Within r2SCAN on r2SCAN+rVV10 geometries, an antipolar o-Hf₀.₅Zr₀.₅O₂ (100) film (Pbca, freestanding, 6 cation layers thick) (indexed on a 10.0 × 5.2 × 5.1 Å cell, Hf and Zr in alternate planes, with 1 × (O replaced by 2 Cl) on each face per 27 Å² cell) (remark: not checked against measurements) is found to have a γ_surf (mean of both faces, relative to the crystal and free HCl and H2O at 0 K) of 1.1 J/m2, an E_form referenced to monoclinic P21/c bulk and free molecular HCl and H₂O at 0 K of 350.8 meV per cation, an E(parent bulk) − E(monoclinic P21/c bulk) of 40.9 meV per cation and an unsigned vacuum potential jump ΔV_vac between opposite faces of 0.00 eV.
Within r2SCAN+rVV10 on rescaled PBEsol geometries, a (101̄0) slab of hexagonal cobalt [P6₃/mmc] (unreconstructed, terrace ending in a close pair of planes) (remark: not checked against measurements) is found to have a γ_surf of 2.7 J/m2. When Co (phase not stated) is measured, the mean surface energy is 1.95 J/m² (at melting point).
Within r2SCAN+rVV10, a free-standing ZrO₂ slab (parent phase: monoclinic P21/c, orientation: (010), cation layers: 5) (bare) (remark: not checked against measurements) is found to have a γ_surf (mean of both faces) of 1.6 J/m2, a relative energy ΔE referenced to monoclinic P21/c bulk of 539.0 meV per cation and an unsigned vacuum potential jump ΔV_vac between opposite faces of 0.00 eV.